Calculated properties

| Compound | Symmetry | Case | Theory | Remark | Result |
|---|---|---|---|---|---|
| AgCoCl3 | - | neutral Co vacancy in a sheet, supercell size: 20 atoms | GGA-PBEsol | not the ground state | computed energy gap between occupied and unoccupied states 0.000 eV |
| SnGe7 | C2/m, #12 | neutral Ge vacancy (site 2 of 5), 32-atom supercell, Ge-rich conditions | r2SCAN+rVV10 | doubtful: it includes the strain energy of another functional's geometry | formation energy 2.14 eV |
| Sc6SiTe5 | C2/m | (010) surface, 18.3 Å film | r²SCAN | - | E_surf 0.62 J m-2 |
| K2HgTe2 | Ibam, #72 | Sb-for-Te substitution, substituted fraction x = 1/12 | r2SCAN+rVV10 | doubtful | computed largest spacing between adjacent energy levels near the Fermi level 0.648 eV |
| Sr3Al2MoO9 | P-3m1, #164 | N-for-O substitution (next to 1 Al and 1 Mo), x_N = 11.1% | DFT-LDA | - | computed largest spacing between adjacent energy levels near the Fermi level 1.904 eV; computed energy gap between occupied and unoccupied states 0.000 eV |
| HfV3 | Fm-3m, #225 | - | PET-OMat-S (machine-learned potential) | doubtful: the cell and its end members may not have kept one structure | mixing energy relative to V and Hf in the Im-3m structure 144.5 meV per atom |
| SrIrCuZn | R3m | (11-20) surface, 4.3 Å film | r²SCAN | - | density of states N(E) averaged over approximately E_F ± 0.2 eV 0.505 states/eV per atom |
| Ca5Ag4Zn | - | (101) film, about 7 Å thick ({510} on the underlying cubic axes), with Li for the outermost Ag | r²SCAN | - | electron work function 2.80 eV |
| Co4Al5Si | P-1 | - | r²SCAN | - | density of states N(E) averaged over approximately E_F ± 0.4 eV 0.542 states/eV per atom |
| Y5Te | P4/mmm, #123 | (110) surface plane, 10.7 Å thick | r²SCAN | - | E_surf 0.88 J m-2 |
| W4MoO12 | I4/mmm, #139 | - | PBEsol+DMFT | - | maximum dynamically screened moment of a d shell in the paramagnetic state 1.416 Bohr magnetons; largest instantaneous d-shell magnetic moment 1.881 Bohr magnetons |
| Ta5GaSi2 | I4/mcm, #140 | - | GGA-PBEsol | - | density of states N(E) averaged over approximately E_F ± 0.4 eV 0.289 states/eV per atom |